Computed values

MgSn2O3 in Pnma, (100) surface, ending in O over O and Sn | r2SCAN | E_surf: 0.6 J/m²